Task: estimate the r²SCAN, harmonic result for KCuSe [P63/mmc] (element: Cu).
Answer: RMS displacement of Cu along one axis at 298 K (r2SCAN) 0.115 Å